Simulation summary

Compound	Symmetry	System	Method	Distance from the W atom to its nearest neighbour, S (charge +1) [Å]	Displacement of the W atom from the lattice site (charge +1) [Å]	Distance from the W atom to its nearest neighbour, S (charge 0) [Å]	Displacement of the W atom from the lattice site (charge 0) [Å]	Distance from the W atom to its nearest neighbour, S (charge -1) [Å]	Displacement of the W atom from the lattice site (charge -1) [Å]
Ge₄Se₃S	P1̄	W incorporated on the Ge sublattice, ordered alloy, Wyckoff position 2i with 1 S and 2 Se neighbors at an average distance of 2.53 Å	hybrid DFT (HSE06)	2.43	0.80	2.45	0.86	2.45	0.89